First-principles data

With r2SCAN meta-GGA, we obtain for an O atom (neighbours Ga at 1.86 Å (which has 4 O), Zn at 1.96 Å (5 O), In at 2.22 Å (6 O), In at 2.30 Å (5 O); 1.55 Å from the defect) at an O vacancy (charge +2; the missing O was bonded to 3 In and 1 Zn; nearest metals In at 1.8 Å, Zn at 2.2 Å, In at 2.4 Å, In at 2.6 Å and Zn at 3.3 Å) in amorphous InGaZnO$_4$ cooled from the melt at 270 K/ps (remark: not checked against measurements; a learned potential made the glass; includes a lasting rearrangement of the glass; without the cell's charged background, about 0.2 eV higher per unit of positive charge; with the core hole its sign may differ) an O 1s binding energy shift in the initial-state approximation, relative to the O mean in the pristine film of 0.92 eV and an initial-state O 1s core-level shift (CLS) from the same atom's binding energy in the pristine structure of 1.38 eV.